Calculated properties

substrate-free Hf$_{0.5}$Zr$_{0.5}$O$_{2}$ film 6 cation layers thick, cut parallel to the (001) plane of the antipolar Pbca crystal, Miller indices referred to a 10.0 × 5.2 × 5.1 Å cell, alternating Hf and Zr planes, under +3% biaxial strain, clean surfaces by r2SCAN+rVV10 (remark: not checked against measurements) -> bulk in-plane stress parallel to the 5.39 Å cell axis at the film's strain (negative if compressive) 14.53 GPa, in-plane σ$_{bulk}$ perpendicular to the 5.39 Å cell edge at the same strain (σ > 0 in tension) 13.25 GPa, unsigned in-plane shear stress of the strain-matched bulk in the direction of the 5.39 Å cell edge 0.01 GPa, surface excess stress parallel to the cell edge of length 5.39 Å (positive values indicate tension) -3.85 N/m, surface stress ⊥ 5.39 Å cell edge (+ tensile, − compressive) -3.99 N/m, magnitude of the shear component of the surface stress along the 5.39 Å axis 0.01 N/m